First-principles data

S4 Sn1 Ti1 [P3m1], -2% biaxial strain in the (0001) plane / rVV10 / cell volume per atom 21.3 Å³ per atom
AuSeO3 [P21/m] / MACE-MPA-0 (machine-learned potential) (remark: doubtful: it relaxed to a cell whose proportions differ from the given one's by over 8%) / cell volume per atom 15.3 Å³ per atom
Sr2CN2ClBr [Cm] / OFR2 / cell volume per atom 21.6 Å³ per atom
In1 Ir1 Rh1 Ti1 [I-4m2], +0.5% biaxial strain in the (001) plane / PET-OMAD-S (machine-learned potential) / cell volume per atom 15.4 Å³ per atom
Pb1 Se2 Sn1 [P4/mmm], +1.6% biaxial strain in the (001) plane / LDA / cell volume per atom 27.3 Å³ per atom
B4 Mo3 Ti1 [Pmm2] / GAM / cell volume per atom 9.9 Å³ per atom
Ba1 O18 Pb2 V6 [C2] / GGA-PBEsol / cell volume per atom 14.9 Å³ per atom
Ne [Pm-3n] / r2SCAN+D3(BJ)-ATM+SOC / cell volume per atom 18.4 Å³ per atom